Simulation summary

formula, system, method, remark, result, measured
diamond cubic Si, "aluminum on a lattice site neighboring nitrogen on a lattice site, charge -1, spin 1/2, about Cs symmetry, nucleus: Si with 3 Si at 2.33 Å, with the most spin", HSE06, -, Voronoi spin population of the atom 0.533 electrons; net s-electron spin within the atom's projector augmented-wave sphere 0.033 electrons; spin-up minus spin-down p occupation in the atom's PAW sphere 0.184 electrons; integrated d spin density inside the atomic PAW sphere -0.002 electrons, -
zinc-blende ZnSe, boron substituting for zinc, HSE06 + a hydrogenic model with r²SCAN's band mass, not converged with the cell's size; the host's gap may be too narrow; this method missed its lab check, (0/+1) level relative to the valence band maximum 2.40 eV; (0/+1) level's depth below the conduction band minimum 0.02 eV, "ZnSe (F-43m): defect level below the conduction band = 25.6 meV (for B, donor)"